## Ti8C2N(001) surface [No. 12], film thickness 9.0 Å
AM05 results
remark: doubtful: it includes the strain energy of another functional's geometry
surface energy γ: 2.09 J m-2

## MnSnF6 [No. 2]
DFT (PBEsol) results
largest on-site spin moment: 4.287 Bohr magnetons

## Sb2VO5 [P-1], Ge substituting for Sb, 1 in 8
DFT (PBEsol) results
remark: doubtful
net spin magnetisation per cell: 0.139 Bohr magnetons
largest on-site spin moment: 0.698 Bohr magnetons

## MgZn3W4O16 [No. 3], Se_O (site 8 of 8), sublattice concentration 1/32
TM results
remark: doubtful: it includes the strain energy of another functional's geometry
ΔE_sub: 4.63 eV

## Tl2SeI4 [No. 139], O_i (q = 0), 28-atom host supercell
DFT (r2SCAN) results
max. displacement of host atoms: 0.452 angstrom

## LaZn2As2 [No. 164]
DFT-LDA results
density of states N(E) averaged over approximately E_F ± 0.2 eV: 0.387 states/eV per atom

## Ti2Al [P63/mmc], (10-10) surface, 15.6 Å film
r²SCAN+rVV10 results
E_vac − E_F: 4.02 eV

## LaVO4(001) surface [No. 88], film thickness 11.9 Å
HISS results
EA: 3.13 eV

## TaFeGe [No. 186], Mo_Ta, sublattice concentration 1/12
DFT (r2SCAN) results
lattice parameter a: 4.126 angstrom
c: 5.959 angstrom
average nearest-neighbor distance at the 14-coordinate dopant site: 2.841 angstrom
lattice volume change on a per-atom basis: -0.361 %

## Co2Ni2Cu [No. 164]
DFT (PBEsol) results
average volume per atom: 10.5 A^3/atom

## RbCuF3 [P4/mbm], neutral Rb interstitial, 30-atom cell
DFT (r2SCAN) results
max. displacement of host atoms: 0.684 angstrom

## Li2InGaS4 [No. 82]
PBEsol+D3 results
theoretical energy band gap: 2.55 eV

## Mg2LaPt [No. 63], Li_Mg, sublattice concentration 1/12
hybrid DFT (HSE06) results
density of states N(E) averaged over approximately E_F ± 0.4 eV: 0.469 states/eV per atom

## TaSn2S4Se2 [No. 8], sheet, 2-layer
HSE06+D3(BJ) results
remark: doubtful
E_vac − E_F: 5.44 eV

## Ti8Si [I4/mmm], (100) surface, 17.2 Å film
WC results
theoretical energy band gap: 0.00 eV

## Mg4Ga2N [I41/amd], (110) surface, 4.5 Å film
DFT-LDA results
remark: doubtful: it includes the strain energy of another functional's geometry
surface energy γ: 1.16 J m-2